At the DD-r2SCANH level, Ag₂AlBSe₄ [I-4] shows a theoretical band-gap energy of 2.7 eV. At the DFT-HSE06 level, WMoSn [I4/mmm] ((001) in-plane biaxial strain of +1%, no out-of-plane cell relaxation) shows a theoretical band-gap energy of 0.0 eV. At the DFT-HSE06 level, HfSnPt₂Se₈ [P2/m] shows a theoretical band-gap energy of 0.8 eV. Measurements on unstrained MgSe (zincblende, F-43m) find a band gap of 4.0 eV. According to QSGW, B3 MgSe ((111) in-plane biaxial strain of +2.25%) has a theoretical band-gap energy of 4.7 eV. According to HSE12s+SOC, Mg4PdIn [I422] has a theoretical band-gap energy of 0.0 eV. According to DFT-HSE06, NaHSe [P2₁/m] has a theoretical band-gap energy of 3.5 eV. According to PBE0, In₄GaAs₄Sb [I-4m2] has a theoretical band-gap energy of 0.7 eV. At the MS-PBEl level, Cd₅SSeTe₃ [Cm] shows a theoretical band-gap energy of 0.6 eV. At the DFT-HSE06 level, SbNO [Cc] shows a theoretical band-gap energy of 2.7 eV. At the DFT-r2SCAN level, Ru2Cu2Zn3Cd [Fmmm] (-1% biaxial strain in the (001) plane) shows a theoretical band-gap energy of 0.0 eV. In experiments on unstrained Au2Al (phase not stated), the band gap is 0 eV (metallic, no gap). According to r2SCAN+D3(BJ)-ATM, MoSi2-type Au₂Al (uniaxial [110] strain of +1.6%) has a theoretical band-gap energy of 0.0 eV. At the DFT-HSE06 level, MgCdZn₂S₄ [R3m] shows a theoretical band-gap energy of 2.8 eV. According to DFT-HSE06, GdGeO [C2/m] has a theoretical band-gap energy of 1.4 eV. At the DFT-HSE06 level, AgAs [P-3m1] shows a theoretical band-gap energy of 0.0 eV. According to DFT-HSE06, AuAlSeS [P-1] has a theoretical band-gap energy of 1.4 eV. At the DFT-PBEsol level, ordered Cd₀.₅Hg₀.₅S [R3m] (at 1.5 GPa) (remark: doubtful: the gap is so narrow that the bands may be crossed or inverted) shows a theoretical band-gap energy of 0.1 eV.